Simulation summary

At the r²SCAN level, HfZr2CoNi2Al3 (Amm2) shows an atomic volume of 16 Å3/atom.
In the lab, Fe2O3 (R-3c) shows a mean surface energy of 1.357 J/m². At the rigid-ion Morse (force field) level, the (11-20) surface of α-Fe2O3 (7.0 Å thin film) shows a surface formation energy of 3.7 J m-2.
According to DFT-LDA, the (1 0 0) surface of V10Mo (C2/m) (10.6 Å thin film) (remark: doubtful: it includes the strain energy of another functional's geometry) has a surface formation energy of 3.1 J m-2.
At the SevenNet-0 (machine-learned potential) level, the (11-20) surface of KIrF6 (R-3m) (7.6 Å film) shows a surface formation energy of 0.0 J m-2.
At the HSE level, the (100) surface of Sc5Al3 (I4/mmm) (8.7 Å film) shows a density of states N(E) averaged over approximately EF ± 0.2 eV of 0.819 states/eV per atom.
According to DFT-LDA, an atomically thin sheet of Hf2ZrS4Se2 has a computed max. energy gap near EF of 0.819 eV and a computed gap between the highest occupied and lowest unoccupied levels of 0.819 eV.
At the optB88-vdW level, antimony at the niobium position (site 2 of 3) in Nb3WSeTe7 (Cm) (substituted fraction x = 1/9) (remark: doubtful: it includes the strain energy of another functional's geometry) shows a substitutional energy of 2.8 eV.
According to HSEsol, the (0 1 0) surface of LiSeAsS (Cm) (10.6 Å thin film) has a computed minimum direct band gap of 1.512 eV.
According to mBEEF, TiNb2Ga4 (I4/mmm) has a computed E_gap of 0.0 eV.
According to HSE, iron at the manganese position in RbK2Mn2F7 (I4/mmm) (substituted fraction x = 1/4) (remark: not the ground state) has a substitutional energy of 0.9 eV.
According to GGA-PBEsol, a (101) slab of Zr5Ga3 (~7 Å thick, outermost Ga replaced by In) has a density of states N(E) averaged over approximately EF ± 0.2 eV of 1.201 states/eV per atom.
At the PBEsol+SOC level, the (0 1 0) surface of VCo5 (Cmmm) (10.5 Å thin film) (remark: doubtful) shows a surface formation energy of 3.0 J m-2.
According to SCAN+rVV10, scandium at the lanthanum position in La2Y2Zr3O12 (R-3) (substituted fraction x = 1/4) (remark: doubtful: it includes the strain energy of another functional's geometry) has a substitutional energy of 0.5 eV.
At the r²SCAN level, antimony at the selenium position in famatinite-type Cu3AsSe4 (substituted fraction x = 1/16) shows a density of states N(E) averaged over approximately EF ± 0.4 eV of 0.363 states/eV per atom.
At the r²SCAN level, the (0 1 0) surface of AlCu (P2_1/m) (8.0 Å thin film) shows a density of states N(E) averaged over approximately EF ± 0.2 eV of 0.317 states/eV per atom.
According to MACE-MPA-0 (machine-learned potential), SnCoGe (F-43m) has a Hill shear modulus of 34.52 GPa, a VRH Young's modulus of 92.60 GPa, an elastic tensor component C11 of 152.1 GPa, an elastic tensor component C12 of 69.88 GPa, an elastic tensor component C44 of 30.72 GPa and an isotropic Poisson ratio (VRH) of 0.341.
At the DFT-LDA level, Ti substituting for In (next to 3 As and 1 P) in In4Ga2PAs5 (C2) (1 in 12) (remark: doubtful: the moment doesn't fit the electron count, so bands are partly filled on this k-mesh) shows a M_tot per cell of 0.833 μB and a highest spin moment of any atom of 0.632 μB.
At the HSE level, a (10-10) slab of Sc3RuPt2 (≈12-Å-thick layer, film plane {211} in the underlying cubic frame, outermost Pt exchanged for Cu) shows a computed E_gap of 0.0 eV.
According to HSE, MgZn3Se3Te (P3m1) has a computed max. energy gap near EF of 1.571 eV and a computed gap between the highest occupied and lowest unoccupied levels of 1.571 eV.
At the rev-vdW-DF2 level, the (1 1 0) surface of NbRu3Ge2 (P4/mmm) (6.3 Å thin film) (remark: doubtful: it includes the strain energy of another functional's geometry) shows a surface formation energy of 1.7 J m-2.
At the r²SCAN level, MgAlInSnO6 (R3) shows a density ρ of 5.785 g/cm³, an average nearest-neighbor distance of 1.977 Å, an a-axis length of 5.182 Å, a c-axis lattice parameter of 14.10 Å, an average bond length from In to its 6 closest atoms of 2.194 Å and an average bond length from Al to its 6 closest atoms of 1.946 Å.
According to LC-ωPBE, iodine at the bromine position (3-fold site) in ordered Cs0.6Li0.4Br (Cm) (substituted fraction x = 1/15) has a computed max. energy gap near EF of 9.975 eV and a computed gap between the highest occupied and lowest unoccupied levels of 9.975 eV.
At the optB88-vdW level, chlorine at the zinc position in ZnN6 (C2) (12.5% Cl substitution) shows a M_tot per cell of 1 μB and a highest spin moment of any atom of 0.184 μB.
At the r²SCAN level, a neutral oxygen-site vacancy (site 3 of 3) in LaInO3 (P2_1/m) (30-atom host supercell) shows a max. displacement of host atoms of 0.645 Å.